Simulation summary

Bi$_6$TeO$_{12}$ (space group R-3) was studied in r2SCAN+rVV10, where its density equals 8.96 g/cm³, its energy above competing phases equals 17 meV/atom and its cohesive energy equals 4.08 eV/atom.

Within r2SCAN+U, FeTiTaO$_6$ (space group Ima2) is found to have a density of 5.80 g/cm³.

TiNi$_8$Zn$_3$ (space group Pmma) was studied in DFT-r2SCAN, where its density equals 8.68 g/cm³, its cohesive energy equals 4.09 eV/atom and its states at Fermi level equals 0.556 per eV per atom.

LuY$_2$PtC (space group Cmcm) was studied in DFT-r2SCAN, where its density equals 8.80 g/cm³, its cohesive energy equals 5.93 eV/atom and its states at Fermi level equals 0.692 per eV per atom.

Within DFT-r2SCAN, LuScPd (space group I4122) is found to have a density of 8.49 g/cm³, an energy above competing phases of 10 meV/atom, a cohesive energy of 4.81 eV/atom and a states at Fermi level of 0.59 per eV per atom.

Within r2SCAN+rVV10, Na$_2$Pb$_2$TeSe$_2$ (space group R-3m) is found to have a density of 6.10 g/cm³, an energy above competing phases of 25 meV/atom and a cohesive energy of 3.18 eV/atom.

Cd$_2$TeS (space group I-42d) was studied in DFT-r2SCAN, where its density equals 5.34 g/cm³, its energy above competing phases equals 22 meV/atom and its cohesive energy equals 2.51 eV/atom.

Within DFT-r2SCAN, In$_7$GeCAs$_7$S$_{32}$ (space group P1) is found to have a density of 3.29 g/cm³, an energy above competing phases of 113 meV/atom and a cohesive energy of 3.23 eV/atom.

Within DFT-r2SCAN, K$_2$S$_3$O$_6$ (space group Pnma) is found to have a density of 2.33 g/cm³, an energy above competing phases of 41 meV/atom and a cohesive energy of 4.11 eV/atom. As measured, K2S3O6 (Pnma) has a density of 2.304 g/cm³ (orthorhombic).

MgZn$_2$AlN$_3$ (space group R3m) was studied in DFT-r2SCAN, where its density equals 4.66 g/cm³, its energy above competing phases equals 54 meV/atom and its cohesive energy equals 3.90 eV/atom.

Sr$_7$GdMn$_8$Se$_8$O$_{48}$ (space group P1) was studied in r2SCAN+U, where its density equals 4.79 g/cm³ and its energy above competing phases equals 145 meV/atom.

Within DFT-r2SCAN, HfTi$_4$Ni$_{15}$ (space group P4/m) is found to have a density of 8.92 g/cm³, an energy above competing phases of 24 meV/atom, a cohesive energy of 5.19 eV/atom and a states at Fermi level of 0.17 per eV per atom.